First-principles data

| Crystal | Space group | Case | Theory | Calculated band gap [eV] |
|---|---|---|---|---|
| monoclinic Al1 As1 Bi1 Te4 Tl1 | #10 | - | hybrid DFT (HSE06) | 0.00 |
| trigonal Cd3 La2 Y1 | #164 | - | DFT (LDA) | 0.00 |
| tetragonal Ba1 Ca1 Zn1 | #123 | - | hybrid DFT (HSE06) | 0.00 |
| hexagonal Ba1 K1 Sb1 | #194 | - | hybrid DFT (HSE06) | 0.84 |
| Ag3TiF7 | R3m | -1% uniaxial strain along [11-20] | hybrid DFT (HSE06) | 3.38 |
| orthorhombic Al2 B3 N5 | #44 | - | DFT-PBEsol | 2.90 |
| hexagonal Al1 Au1 Ta1 | #189 | - | vdW-DF-cx | 0.00 |
| monoclinic Cd5 S3 Se2 Te1 Zn1 | #8 | - | HISS+SOC | 1.37 |
| ScZr2Al | I4/mmm | - | hybrid DFT (HSE06) | 0.00 |
| trigonal ordered In0.25Al0.75N | #156 | under 16 GPa | LDA (VWN) | 1.59 |
| cubic Al1 Hf1 Ir1 Ru1 | #216 | - | mBEEF | 0.26 |
| LiAlS2O8 | C2/m | - | r2SCANh | 7.64 |